Formula & Case & Theory & Remark & Spin population summed over all Hf atoms [electrons] & Spin population summed over all O atoms [electrons] & Spin population summed over all Sn atoms [electrons] & Spin population summed over all Sr atoms [electrons] \\
\hline
monoclinic hafnium dioxide & complex formed by tin on the hafnium site and strontium on the hafnium site, defect charge -1, electron spin 1/2, point symmetry ~C1 & r2SCAN on HSE06 geometries & this charge is never the stable one & -0.02 & 1.01 & -0.01 & 0.01 \\